First-principles data

SiO2(101) (α-cristobalite, 4.9 single silanols/nm²), reaction Y-O-H* + ZrCl4 → Y-O-ZrCl3* + HCl (next cycle's ligand exchange; following O-H* + YCp3 → O-Y(C5H5)2* + CpH and then O-Y(C5H5)2* + H2O → O-Y(C5H5)(OH)* + CpH and then O-Y(C5H5)(OH)* + H2O → O-Y(OH)2* + CpH; the grafted Y is bonded to three O and one OH of the surface), simulation box cross-sectional area: 1.63 nm2 by HSE06-D3(BJ)//r²SCAN+rVV10 (remark: r2SCAN+rVV10 missed its lab check on barriers; a surface group had already gained or lost an atom, unlike in the equation; the starting fragment isn't quite the equation's) => activation energy from the adsorbed state 1.22 eV, E(TS) − E(separated reactants) -1.39 eV, reverse activation energy relative to the adsorbed products 0.02 eV, largest energy rise from any state to any later state along the reaction coordinate, including product desorption 1.84 eV